{"formula": "amorphous In-Ga oxide (In:Ga = 2:1)", "case": "Ga atom (neighbours O at 1.88, 1.89, 1.91, 1.92 and 2.15 Å; nearest metal Ga at 2.96 Å), defect-free, quenched sample 7", "xc": "r²SCAN", "remark": "not checked against measurements; a learned potential made the glass", "Ga 1s XPS binding energy shift (initial-state approximation) referenced to the mean of all Ga sites in the defect-free film [eV]": -0.42}
{"formula": "Ga2O3 in the amorphous phase", "case": "Ga atom (bonded to 4 O; 2.63 Å from the defect) at an O vacancy holding one H (charge +1; as H on metal; the missing O was bonded to 3 Ga; nearest metals Ga at 1.6 Å, Ga at 2.8 Å, Ga at 3.0 Å, Ga at 3.1 Å and Ga at 3.3 Å)", "xc": "r²SCAN", "remark": "not checked against measurements; a learned potential made the glass; without the cell's charged background, about 0.2 eV higher per unit of positive charge; with the core hole its sign may differ", "Ga 1s XPS binding energy shift (initial-state approximation) referenced to the mean of all Ga sites in the defect-free film [eV]": -0.27, "initial-state gallium 1s core-electron binding energy minus that of the same atom without the defect [eV]": -0.01}
{"formula": "a-InGaZnO (In:Ga:Zn = 1:3:6)", "case": "Ga atom (bonded to 5 O; 3.70 Å from the defect) at an O vacancy (charge 0; the missing O was bonded to 3 In and 1 Zn; nearest metals In at 2.0 Å, Zn at 2.4 Å, In at 2.5 Å, In at 2.5 Å and In at 3.0 Å)", "xc": "r²SCAN", "remark": "not checked against measurements; a learned potential made the glass; it may ionize in a larger cell; with the core hole its sign may differ", "Ga 1s XPS binding energy shift (initial-state approximation) referenced to the mean of all Ga sites in the defect-free film [eV]": 0.00, "initial-state gallium 1s core-electron binding energy minus that of the same atom without the defect [eV]": 0.14}
{"formula": "amorphous In-Ga-O with In:Ga = 1:2", "case": "Ga atom (bonded to 4 O; to 5 O without the defect; 2.49 Å from the defect) at interstitial H (charge -1; as a hydroxyl; nearest metals Ga at 2.3 Å, Ga at 2.5 Å, Ga at 2.5 Å, Ga at 2.6 Å and In at 3.0 Å)", "xc": "r²SCAN", "remark": "not checked against measurements; a learned potential made the glass; metals trap two of the electrons, and in HSE06 such forms are almost never as stable as charge +1; includes a lasting rearrangement of the glass; without the cell's charged background, about 0.2 eV higher per unit of positive charge; with the core hole its sign may differ", "Ga 1s XPS binding energy shift (initial-state approximation) referenced to the mean of all Ga sites in the defect-free film [eV]": 0.19, "initial-state gallium 1s core-electron binding energy minus that of the same atom without the defect [eV]": 0.24}
{"formula": "amorphous Ga-Zn oxide (Ga:Zn = 2:1)", "case": "Ga atom (bonded to 4 O; 3.74 Å from the defect) at interstitial H (charge +1; as a hydroxyl; nearest metals Zn at 2.4 Å, Zn at 2.5 Å, Ga at 2.6 Å, Zn at 2.7 Å and Ga at 3.0 Å)", "xc": "r²SCAN", "remark": "not checked against measurements; a learned potential made the glass; includes a lasting rearrangement of the glass; without the cell's charged background, about 0.2 eV higher per unit of positive charge; with the core hole its sign may differ", "Ga 1s XPS binding energy shift (initial-state approximation) referenced to the mean of all Ga sites in the defect-free film [eV]": -0.10, "initial-state gallium 1s core-electron binding energy minus that of the same atom without the defect [eV]": -0.04}
{"formula": "amorphous InGaZnO4", "case": "Ga atom (bonded to 4 O; 3.34 Å from the defect) at interstitial H (charge -1; as H on metal; nearest metals Ga at 1.7 Å, Zn at 1.7 Å, Zn at 2.7 Å, Ga at 3.3 Å and Ga at 3.3 Å)", "xc": "r²SCAN", "remark": "not checked against measurements; a learned potential made the glass; usually not the lowest form at this charge; includes a lasting rearrangement of the glass; without the cell's charged background, about 0.2 eV higher per unit of positive charge; with the core hole its sign may differ", "Ga 1s XPS binding energy shift (initial-state approximation) referenced to the mean of all Ga sites in the defect-free film [eV]": -0.16, "initial-state gallium 1s core-electron binding energy minus that of the same atom without the defect [eV]": -0.11}
{"formula": "a-InGaZnO (In:Ga:Zn = 3:2:1)", "case": "Ga atom (bonded to 5 O; 3.84 Å from the defect) at an O vacancy holding two H (charge 0; as two H on metals; the missing O was bonded to 2 In, 1 Ga and 1 Zn; nearest metals Zn at 1.7 Å, Ga at 2.0 Å, In at 2.8 Å, In at 2.8 Å and In at 3.2 Å)", "xc": "r²SCAN", "remark": "not checked against measurements; a learned potential made the glass; includes a lasting rearrangement of the glass; with the core hole its sign may differ", "Ga 1s XPS binding energy shift (initial-state approximation) referenced to the mean of all Ga sites in the defect-free film [eV]": -0.09, "initial-state gallium 1s core-electron binding energy minus that of the same atom without the defect [eV]": -0.04}
{"formula": "a-InGaZnO (In:Ga:Zn = 2:1:3)", "case": "Ga atom (bonded to 4 O; 3.58 Å from the defect) at an O vacancy (charge 0; the missing O was bonded to 1 Ga and 3 Zn; nearest metals Ga at 1.6 Å, Zn at 1.7 Å, Zn at 1.9 Å, Zn at 2.4 Å and Zn at 3.4 Å)", "xc": "r²SCAN", "remark": "not checked against measurements; a learned potential made the glass; with the core hole its sign may differ", "Ga 1s XPS binding energy shift (initial-state approximation) referenced to the mean of all Ga sites in the defect-free film [eV]": -0.27, "initial-state gallium 1s core-electron binding energy minus that of the same atom without the defect [eV]": -0.07}
{"formula": "amorphous Ga-Zn-O with Ga:Zn = 1:1", "case": "Ga atom (bonded to 5 O; to 4 O without the defect; 3.86 Å from the defect) at interstitial H (charge -1; as a hydroxyl; nearest metals Ga at 2.5 Å, Zn at 2.6 Å, Zn at 2.7 Å, Ga at 2.7 Å and Ga at 3.6 Å)", "xc": "r²SCAN", "remark": "not checked against measurements; a learned potential made the glass; metals trap two of the electrons; includes a lasting rearrangement of the glass; without the cell's charged background, about 0.2 eV higher per unit of positive charge; with the core hole its sign may differ", "Ga 1s XPS binding energy shift (initial-state approximation) referenced to the mean of all Ga sites in the defect-free film [eV]": -0.21, "initial-state gallium 1s core-electron binding energy minus that of the same atom without the defect [eV]": -0.44}
{"formula": "amorphous In-Ga-Zn oxide (In:Ga:Zn = 1:2:1)", "case": "Ga atom (neighbours O at 1.85, 1.92 and 1.92 Å; H at 1.53 Å; nearest metal Ga at 2.94 Å; 1.53 Å from the defect) at interstitial H (charge -1; as H on metal; nearest metals Ga at 1.5 Å, Zn at 2.3 Å, Ga at 3.1 Å, Ga at 3.2 Å and Ga at 3.2 Å)", "xc": "r²SCAN", "remark": "not checked against measurements; a learned potential made the glass; usually not the lowest form at this charge; without the cell's charged background, about 0.2 eV higher per unit of positive charge; with the core hole its sign may differ", "Ga 1s XPS binding energy shift (initial-state approximation) referenced to the mean of all Ga sites in the defect-free film [eV]": 0.42, "initial-state gallium 1s core-electron binding energy minus that of the same atom without the defect [eV]": 0.36}
{"formula": "amorphous In-Ga-Zn oxide (In:Ga:Zn = 2:3:1)", "case": "Ga atom (bonded to 4 O; 3.35 Å from the defect) at interstitial H (charge -1; as a hydroxyl; nearest metals Zn at 2.4 Å, Zn at 2.5 Å, In at 2.6 Å, Ga at 2.9 Å and Ga at 3.3 Å)", "xc": "r²SCAN", "remark": "not checked against measurements; a learned potential made the glass; metals trap two of the electrons, and in HSE06 such forms are almost never as stable as charge +1; includes a lasting rearrangement of the glass; without the cell's charged background, about 0.2 eV higher per unit of positive charge; with the core hole its sign may differ", "Ga 1s XPS binding energy shift (initial-state approximation) referenced to the mean of all Ga sites in the defect-free film [eV]": 0.07, "initial-state gallium 1s core-electron binding energy minus that of the same atom without the defect [eV]": -0.04}
{"formula": "amorphous In-Ga oxide (In:Ga = 1:1)", "case": "Ga atom (bonded to 4 O; to 5 O without the defect; 2.22 Å from the defect) at an O vacancy (charge +2; the missing O was bonded to 1 In and 2 Ga; nearest metals Ga at 2.2 Å, Ga at 2.3 Å, In at 2.5 Å, Ga at 2.8 Å and Ga at 3.6 Å)", "xc": "r²SCAN", "remark": "not checked against measurements; a learned potential made the glass; without the cell's charged background, about 0.2 eV higher per unit of positive charge; with the core hole its sign may differ", "Ga 1s XPS binding energy shift (initial-state approximation) referenced to the mean of all Ga sites in the defect-free film [eV]": 0.71, "initial-state gallium 1s core-electron binding energy minus that of the same atom without the defect [eV]": 0.60}
{"formula": "amorphous In-Ga-Zn oxide (In:Ga:Zn = 2:1:2)", "case": "Ga atom (bonded to 4 O; to 5 O without the defect; 2.10 Å from the defect) at an O vacancy (charge 0; the missing O was bonded to 2 In and 2 Ga; nearest metals In at 1.9 Å, Ga at 2.1 Å, Ga at 2.2 Å, In at 2.4 Å and Zn at 2.9 Å)", "xc": "r²SCAN", "remark": "not checked against measurements; a learned potential made the glass; it may ionize in a larger cell; with the core hole its sign may differ", "Ga 1s XPS binding energy shift (initial-state approximation) referenced to the mean of all Ga sites in the defect-free film [eV]": 0.76, "initial-state gallium 1s core-electron binding energy minus that of the same atom without the defect [eV]": 0.36}
{"formula": "amorphous In-Ga oxide (In:Ga = 1:5)", "case": "Ga atom (bonded to 4 O; 3.38 Å from the defect) at an O vacancy (charge 0; the missing O was bonded to 1 In and 2 Ga; nearest metals Ga at 1.5 Å, In at 1.8 Å, Ga at 2.3 Å, Ga at 3.2 Å and Ga at 3.4 Å)", "xc": "r²SCAN", "remark": "not checked against measurements; a learned potential made the glass; with the core hole its sign may differ", "Ga 1s XPS binding energy shift (initial-state approximation) referenced to the mean of all Ga sites in the defect-free film [eV]": -0.11, "initial-state gallium 1s core-electron binding energy minus that of the same atom without the defect [eV]": -0.01}
{"formula": "amorphous In-Ga-Zn oxide (In:Ga:Zn = 3:1:1)", "case": "Ga atom (bonded to 5 O; 3.47 Å from the defect) at interstitial H (charge -1; as a hydroxyl; nearest metals Zn at 2.3 Å, In at 2.4 Å, In at 2.5 Å, In at 3.0 Å and In at 3.2 Å)", "xc": "r²SCAN", "remark": "not checked against measurements; a learned potential made the glass; it may ionize in a larger cell; metals trap two of the electrons, and in HSE06 such forms are almost never as stable as charge +1; without the cell's charged background, about 0.2 eV higher per unit of positive charge; with the core hole its sign may differ", "Ga 1s XPS binding energy shift (initial-state approximation) referenced to the mean of all Ga sites in the defect-free film [eV]": -0.24, "initial-state gallium 1s core-electron binding energy minus that of the same atom without the defect [eV]": 0.12}
{"formula": "amorphous Ga-Zn-O with Ga:Zn = 5:1", "case": "Ga atom (neighbours O at 1.92, 1.96 and 1.99 Å; H at 1.61 and 1.87 Å; nearest metal Ga at 3.02 Å; 1.61 Å from the defect) at an O vacancy holding two H (charge 0; as two H on metals; the missing O was bonded to 2 Ga and 1 Zn; nearest metals Ga at 1.7 Å, Ga at 1.9 Å, Zn at 2.0 Å, Ga at 3.0 Å and Ga at 3.2 Å)", "xc": "r²SCAN", "remark": "not checked against measurements; a learned potential made the glass; with the core hole its sign may differ", "Ga 1s XPS binding energy shift (initial-state approximation) referenced to the mean of all Ga sites in the defect-free film [eV]": 0.41, "initial-state gallium 1s core-electron binding energy minus that of the same atom without the defect [eV]": 0.03}
{"formula": "a-InGaZnO (In:Ga:Zn = 10:1:1)", "case": "Ga atom (bonded to 4 O; 2.41 Å from the defect) at interstitial H (charge -1; as a hydroxyl; nearest metals Ga at 2.4 Å, In at 2.6 Å, In at 2.7 Å, In at 2.7 Å and In at 3.2 Å)", "xc": "r²SCAN", "remark": "not checked against measurements; a learned potential made the glass; metals trap two of the electrons, and in HSE06 such forms are almost never as stable as charge +1; includes a lasting rearrangement of the glass; without the cell's charged background, about 0.2 eV higher per unit of positive charge; with the core hole its sign may differ", "Ga 1s XPS binding energy shift (initial-state approximation) referenced to the mean of all Ga sites in the defect-free film [eV]": 0.35, "initial-state gallium 1s core-electron binding energy minus that of the same atom without the defect [eV]": 0.31}
{"formula": "a-InGaZnO (In:Ga:Zn = 2:1:1)", "case": "Ga atom (bonded to 4 O; 3.67 Å from the defect) at an O vacancy with one H 3.7 Å away (charge -1; as H on metal; the missing O was bonded to 1 In, 1 Ga and 1 Zn; the metals nearest to the vacant site are In at 2.2 Å, In at 2.6 Å, Ga at 3.3 Å, Zn at 3.6 Å and Ga at 3.8 Å)", "xc": "r²SCAN", "remark": "not checked against measurements; a learned potential made the glass; it may ionize in a larger cell; metals trap two of the electrons, and in HSE06 such forms are almost never as stable as charge +1; includes a lasting rearrangement of the glass; without the cell's charged background, about 0.2 eV higher per unit of positive charge; with the core hole its sign may differ", "Ga 1s XPS binding energy shift (initial-state approximation) referenced to the mean of all Ga sites in the defect-free film [eV]": -0.13, "initial-state gallium 1s core-electron binding energy minus that of the same atom without the defect [eV]": -0.10}
{"formula": "amorphous Ga-Zn oxide (Ga:Zn = 1:5)", "case": "Ga atom (neighbours O at 1.81, 1.82, 1.86 and 1.87 Å; nearest metal Zn at 2.91 Å), defect-free, quenched sample 6", "xc": "r²SCAN", "remark": "not checked against measurements; a learned potential made the glass", "Ga 1s XPS binding energy shift (initial-state approximation) referenced to the mean of all Ga sites in the defect-free film [eV]": -0.15}
{"formula": "a-InGaZnO (In:Ga:Zn = 1:4:1)", "case": "Ga atom (bonded to 5 O; 3.28 Å from the defect) at interstitial H (charge -1; as H on metal; nearest metals Ga at 1.7 Å, Zn at 1.9 Å, Ga at 2.5 Å, Ga at 2.6 Å and Ga at 3.2 Å)", "xc": "r²SCAN", "remark": "not checked against measurements; a learned potential made the glass; usually not the lowest form at this charge; without the cell's charged background, about 0.2 eV higher per unit of positive charge; with the core hole its sign may differ", "Ga 1s XPS binding energy shift (initial-state approximation) referenced to the mean of all Ga sites in the defect-free film [eV]": -0.12, "initial-state gallium 1s core-electron binding energy minus that of the same atom without the defect [eV]": -0.02}
{"formula": "amorphous In-Ga-O with In:Ga = 3:1", "case": "Ga atom (bonded to 4 O; 3.59 Å from the defect) at an O vacancy holding one H (charge +1; as H on metal; the missing O was bonded to 3 In and 1 Ga; nearest metals Ga at 1.8 Å, In at 2.2 Å, In at 2.3 Å, In at 2.8 Å and Ga at 3.4 Å)", "xc": "r²SCAN", "remark": "not checked against measurements; a learned potential made the glass; without the cell's charged background, about 0.2 eV higher per unit of positive charge; with the core hole its sign may differ", "Ga 1s XPS binding energy shift (initial-state approximation) referenced to the mean of all Ga sites in the defect-free film [eV]": 0.12, "initial-state gallium 1s core-electron binding energy minus that of the same atom without the defect [eV]": 0.01}
{"formula": "a-InGaZnO (In:Ga:Zn = 3:1:2)", "case": "Ga atom (bonded to 4 O; to 5 O without the defect; 2.28 Å from the defect) at an O vacancy holding two H (charge 0; as two H on metals; the missing O was bonded to 2 In, 1 Ga and 1 Zn; nearest metals In at 2.0 Å, In at 2.2 Å, Ga at 2.3 Å, Zn at 2.8 Å and Ga at 3.3 Å)", "xc": "r²SCAN", "remark": "not checked against measurements; a learned potential made the glass; includes a lasting rearrangement of the glass; with the core hole its sign may differ", "Ga 1s XPS binding energy shift (initial-state approximation) referenced to the mean of all Ga sites in the defect-free film [eV]": 0.26, "initial-state gallium 1s core-electron binding energy minus that of the same atom without the defect [eV]": 0.14}
{"formula": "a-InGaZnO (In:Ga:Zn = 1:1:4)", "case": "Ga atom (bonded to 4 O; 3.60 Å from the defect) at an O vacancy (charge 0; the missing O was bonded to 2 In and 2 Zn; nearest metals In at 1.5 Å, Zn at 1.8 Å, Zn at 2.2 Å, Ga at 3.0 Å and In at 3.1 Å)", "xc": "r²SCAN", "remark": "not checked against measurements; a learned potential made the glass; with the core hole its sign may differ", "Ga 1s XPS binding energy shift (initial-state approximation) referenced to the mean of all Ga sites in the defect-free film [eV]": 0.11, "initial-state gallium 1s core-electron binding energy minus that of the same atom without the defect [eV]": -0.07}